Computed values

Q: What does r²SCAN give for an O atom (bonded to 3 In; to 4 In without the defect; 2.56 Å from the defect) at an O vacancy holding two H (charge 0; as two H on metals; the missing O was bonded to 1 In and 2 Ga; nearest metals In at 1.9 Å, Ga at 2.0 Å, Ga at 2.5 Å, Ga at 3.2 Å and Ga at 3.6 Å) in amorphous phase of In-Ga-Zn-O with 2:3:1 cation stoichiometry (remark: not checked against measurements; a learned potential made the glass; includes a lasting rearrangement of the glass; with the core hole its sign may differ)?
A: The initial-state O 1s binding-energy shift (relative to its element's mean in the defect-free film) is -0.42 eV and the initial-state O 1s binding-energy shift (relative to the same atom without the defect) is -0.48 eV.

Task: estimate the RPBE ΔSCF on r2SCAN+rVV10 geometries result for an I atom (in I2Si; bonded to Si, and to Ta of the surface; one of 2 alike) of reacted SiI4 (split into I2Si (on Ta) and 2 × I (on Ta)) on bare, distorted (100) surface of cubic TaN (adsorbate coverage of 0.65 per nm²) (remark: its lab check passed, but had no case like this; the thin slab distorts; the surface is metastable, as it has a lower form; the slab is probably too thin, so it may be 0.4 eV off; other products may be lower).
Answer: core-level I 3d5/2 binding energy (from the Fermi level, calibrated to one measured line) 619.75 eV